Calculated properties

HSE06 predicts that Al₂AgTi [P4/mmm, no. 123] (remark: doubtful: it includes the strain energy of another functional's geometry) has a formation energy of -0.29 eV/atom.

PBEsol gives NaLi3Sr2O4 [Cm] a shear modulus (Hill average) of 42.82 GPa, a Young's modulus (Hill average) of 107.7 GPa, a highest zone-centre vibration of the computed cell of 548.9 cm⁻¹, an energy of mixing from Na2SrO2 and Li2SrO2 in the P-3m1 structure of 22.53 meV/atom, a Poisson's ratio (Hill average) of 0.258 and a longitudinal speed of sound in a polycrystal of 5.973 km/s.

HSE06 predicts that Zn₂PdLaCa [Imm2, no. 44] (+2.4% biaxial strain in (100), no Poisson relaxation) (remark: without LO-TO splitting) has a highest zone-center phonon frequency of 200 cm-1.

LDA predicts that Hg2Ga2Se3Te [R3m] has a density of states within about 0.2 eV of the Fermi level of 0.073 states/eV per atom.

HSE06 gives Ag₂LiSbS₄ [I4̄, no. 82] a calculated band gap of 1.98 eV.

r²SCAN+D3(BJ) gives YAgTe₂ [R3m, no. 160] a formation energy of -0.82 eV/atom.

PBE0 gives mercuric oxide [Pm3̄n, no. 223] (at the lattice parameters of CdO) (remark: doubtful: the k-mesh, or the interpolation on it, may be too coarse) a calculated smallest direct gap of 0.720 eV.

PBEsol predicts that SnCu₃Ca₂ [R3̄m, no. 166] (at the lattice parameters of Ca₂Pt₃Sn) has a density of states within about 0.2 eV of the Fermi level of 0.438 states/eV per atom, a Drude plasma energy (mean over directions) of 4.747 eV, a Drude plasma energy (in the basal plane) of 4.246 eV, a Drude plasma energy (along c) of 5.617 eV, a resistivity times mean free path, ρλ (mean over directions) of 15.48 10⁻¹⁶ Ω m² and a resistivity times mean free path, ρλ (in the basal plane) of 18.34 10⁻¹⁶ Ω m².

r²SCAN gives Th2NAsO [P3m1] (+1% biaxial strain in the (0001) plane) a static dielectric constant of 25.7.

HSE06 predicts that AlZnRhIr [F4̄3m, no. 216] (biaxially strained by -1.6% in the (110) plane) has a volume of 13.0 Å³/atom.

SevenNet-l3i5 (machine-learned potential) predicts that GaZn₂Nb [P4/mmm, no. 123] has an elastic constant C44 of 50.83 GPa, a Poisson's ratio (Hill average) of 0.351, a longitudinal speed of sound in a polycrystal of 4.768 km/s, a transverse speed of sound in a polycrystal of 2.284 km/s and an elastic Debye temperature of 306.8 K.

r²SCAN+D3(BJ) predicts that GaAlMg₃Se₆ [R3m, no. 160] has a lattice constant a of 3.976 Å, a lattice constant c of 58.01 Å, a density of 4.037 g/cm³, a mean distance to the nearest neighbour of 2.506 Å, a shortest distance from Al to its first shell of neighbours of 2.613 Å and a longest distance from Al to its first shell of neighbours of 2.667 Å.